DFT results

MS1 predicts that InBP<sub>2</sub> in Pmc2<sub>1</sub>, orthorhombic has a cell volume per atom of 18 Å³/atom.